Simulation summary

We ran r2SCAN+rVV10 on a surface W atom (bonded to H and 10 W, and to 2 C of the adsorbate; 0.1 Å above the adsorbate-free surface's top heavy atom; one of 2 alike) beside reacted AlEt3 (split into C2H5Al (on W) and 2 × C2H5 (on W)) on adsorbate-free W (110) facet (adsorbed at a surface density of 0.88 × 10¹⁴ per cm²) (remark: other products may be lower) and found that its interatomic distance between bonded W and H atoms is 2.03 Å, its length of the shortest tungsten–tungsten bond is 2.73 Å, its max. W-W bond distance is 3.19 Å, its shortest W–C bond length to the adsorbate is 2.34 Å and its maximum W–C bond distance to the adsorbate is 2.53 Å.